[r2SCAN] B4 Cd2 Zr3 in #164: surface energy weighted by Wulff facet area fractions = 1.54 J/m^2, area fraction of the dominant facet family in the Wulff shape = 44 %, Wulff shape flatness = 2.02, elongation of the equilibrium crystal shape = 1, sphericity of the Wulff shape = 0.86, formation energy at a particle size of 5 nm = -0.545 eV atom⁻¹
[r2SCAN] Cs1 Si16 Te4 Zr22 in #65, (001) surface: γ_surf = 0.2 J/m^2